crystal  case  theory  remark  mass-weighted structural difference ΔQ = (Σ mi ΔR_i²)^½ between charge states 0 and -1 [amu^½ Å]  largest atomic displacement between the 0 and -1 charge states [Å]
monoclinic HfO2  Li interstitial defect (Li_i), net spin moment: 1 μB for charge 0, 0 μB for charge -1  HISS  one charge is never the lowest (negative U)  2.82  0.17